{"compound": "tetragonal BaZnBiF", "space_group": "P4/nmm", "method": "r2SCAN meta-GGA", "atomic volume [Å^3/atom]": 25.1}